Simulation summary

wurtzite zinc telluride, substitutional N impurity at the Te site (N_Te) by r²SCAN+rVV10 with HSE06 band edges -> (0/1-) defect level above the top of the valence band 0.09 eV, (0/1-) defect level below the bottom of the conduction band 2.26 eV